HSE06+D3(BJ) predicts that a neutral Cd vacancy (V_Cd) in magnesium cadmium tin oxide Mg2CdSn3O6 (Cm, no. 8) (48-atom cell) has a calculated widest gap near the Fermi level of 1.668 eV and a calculated gap between filled and empty levels of 0.742 eV.
PBEsol gives a neutral La vacancy in LiLa2MoO6 (P21/c) (40-atom cell) a calculated widest gap near the Fermi level of 2.374 eV and a calculated gap between filled and empty levels of 0.000 eV.
PBEsol gives CsO3Cl (R3m) a calculated widest gap near the Fermi level of 5.231 eV and a calculated gap between filled and empty levels of 5.231 eV.
DD-PBE0 predicts that a substitutional S impurity at the O site (S_O) (site 3 of 3) in strontium molybdenum oxide Sr3MoO6 (P21/c, no. 14) (1 in 24) has a calculated widest gap near the Fermi level of 3.775 eV and a calculated gap between filled and empty levels of 3.775 eV.